First-principles data

formula	space group	case	functional	electron affinity [eV]
arsenic selenide (As₂Se₃)	No. 12	atomically thin sheet, 1 layer	DFT-LDA	4.66
Cd₂ZnS₂Se	No. 119	(100)-oriented surface, 6.1 Å film	r2SCAN meta-GGA	3.89
lithium beryllium arsenide (LiBeAs)	No. 129	(100)-oriented surface, 7.5 Å film	HSE06@PBE	2.51
gallium aluminum arsenide (Ga₄AlAs₅)	No. 82	(100)-oriented surface, 13.6 Å film	DFT (PBEsol)	3.57